{"compound": "bare Si(100) in the p(2×2) buckled-dimer reconstruction", "system": "surface Si atom (bonded to 3 Si, and to N of the adsorbate; 0.4 Å below the adsorbate-free surface's top heavy atom) beside intact adsorbed Co(CO)3(NO), coverage = 0.85/nm2", "method": "r²SCAN+rVV10", "shortest Si–Si bond length [Å]": 2.31, "max. Si-Si bond distance [Å]": 2.46, "distance from surface Si to the bonded N atom of the adsorbate [Å]": 1.78}